First-principles data

| crystal | case | functional | remark | result |
|---|---|---|---|---|
| cleavage of the Si–O bond by HF in water for the SiF3-OSi(OH)3 cluster model of SiO2 | 4 additional explicit H₂O, etchant at 1 mol L⁻¹, associative reaction path | PBE0-D3(BJ)/SMD//B3LYP-D4 | this method missed its lab check | TS4 Gibbs energy ΔG referenced to the separate reactants at 25 °C (Si–O bond rupture) 16.7 kJ mol⁻¹; free energy of the product complex with respect to the isolated reactants at 25 °C 1.6 kJ mol⁻¹ |
| the aqueous cleavage of the Si-N bond of SiF3-N(CH3)2 (a cluster model of SiCN) by OH⁻ | 3 further explicit waters, etchant at 1 mol/L, associative path | r2SCAN-D4/SMD//B3LYP-D4 | this method missed its lab check; no saddle was found, so a constrained structure stands in for it | TS4 Gibbs energy ΔG referenced to the separate reactants at 25 °C (Si–N bond rupture) -63.1 kJ mol⁻¹ |
| reaction of H3PO4 with the SiF2O(SiH2O) ring (a cluster representing strained SiO2) in water that breaks the Si–O bond of SiF2-O | 3 additional explicit H₂O, etchant at 1 mol L⁻¹, associative reaction path | ωB97M-V/C-PCM//B3LYP-D4 | this method missed its lab check; in ωB97M-V/SMD it lies below a neighboring minimum, so is no barrier from that side | fourth transition-state free energy with respect to infinitely separated reactants (hydrogen transfer, 25 °C) -17.8 kJ mol⁻¹ |
| Si–O bond-breaking reaction of H3PO4 with the hafnium silicate cluster Si(OH)3-OHf(OH)3 in water | 3 additional explicit H₂O, etchant at 1 mol L⁻¹, associative reaction path | r2SCAN-D4/SMD//B3LYP-D4 | this method missed its lab check; includes the metal's uptake of water; the metal may hold too few waters; forms with a further bridge, which can be much lower, were left out | TS4 Gibbs energy ΔG referenced to the separate reactants at 25 °C (Si–O bond rupture) 0.9 kJ mol⁻¹ |
| the aqueous cleavage of the Si-O bond of SiF3-OSi(OH)3 (a cluster model of SiO2) by water | 4 further explicit waters, in pure water, associative path | ωB97M-V/C-PCM//B3LYP-D4 | this method missed its lab check | TS4 Gibbs energy ΔG referenced to the separate reactants at 25 °C (Si–O bond rupture) 40.8 kJ mol⁻¹; free energy of the product complex with respect to the isolated reactants at 25 °C 32.4 kJ mol⁻¹ |
| the aqueous cleavage of the Si-N bond of SiF3-NHSiH3 (a cluster model of silicon nitride) by F⁻ | 6 further explicit waters, etchant at 1 mol/L, associative path | ωB97M-V/C-PCM//B3LYP-D4 | this method missed its lab check; in ωB97M-V/SMD it lies below a neighboring minimum, so is no barrier from that side | G_rel of the 4th TS (2 hydrogen transfers, 25 °C, zero at separated reactants) -13.4 kJ mol⁻¹ |
| the aqueous cleavage of the Si-N bond of Si(NH2)F2-NHSiH3 (a cluster model of silicon nitride) by F⁻ with NH4⁺ | 3 further explicit waters, etchant at 1 mol/L, its parts already together, associative path | r2SCAN-D4/SMD//B3LYP-D4 | this method missed its lab check | fourth transition-state free energy with respect to infinitely separated reactants (hydrogen transfer, 25 °C) -38.0 kJ mol⁻¹; G_rel of the 4th intermediate (adduct, 25 °C, separated reactants as reference) -52.0 kJ mol⁻¹; free energy of TS5 (Si-N bond breaking) at 25 °C with respect to the separated reactants -25.7 kJ mol⁻¹; free energy of the product complex with respect to the isolated reactants at 25 °C -67.2 kJ mol⁻¹ |
| attack by H2O2, with retention of its O–O bond, that ruptures the Zr–O bond of a ZrF3-OZr(OH)3 cluster representing ZrO2 in aqueous medium | 3 added explicit waters, c(etchant) = 1 mol/L, via initial addition of the new group to the metal | PBE0-D3(BJ)/SMD//B3LYP-D4 | this method missed its lab check; includes the metal's uptake of water; the metal may hold too few waters; forms with a further bridge, which can be much lower, were left out | TS4 Gibbs energy ΔG referenced to the separate reactants at 25 °C (Zr–O bond rupture) -47.2 kJ mol⁻¹ |
| cleavage of the Al–P bond by H3PO4 in water for the AlCl2(H2O)-PH2 cluster model of AlP | 3 added explicit waters, c(etchant) = 1 mol/L, via initial addition of the new group to the metal | ωB97M-V/C-PCM//B3LYP-D4 | this method missed its lab check; no saddle was found, so a constrained structure stands in for it; in ωB97M-V/SMD it lies below a neighboring minimum, so is no barrier from that side; includes the metal's uptake of water; the metal may hold too few waters | TS4 Gibbs energy ΔG referenced to the separate reactants at 25 °C (Al–P bond rupture) -118.2 kJ mol⁻¹ |
| Si–Si oxidation by HO2⁻(aq) in silicon modeled as the SiF3-SiH2SiH3 cluster | 3 additional explicit water molecules, 1 M etchant, stepwise oxidation | LC-ωPBE-D3(BJ)/SMD//B3LYP-D4 | this method missed its lab check | Gibbs energy of the fourth transition state relative to the separated reactants (2 Si-O bonds form, Si-Si breaks, O-O breaks and H transfer, 25 °C) 5.0 kJ/mol; free energy of the product complex with respect to the isolated reactants at 25 °C -589.4 kJ mol⁻¹ |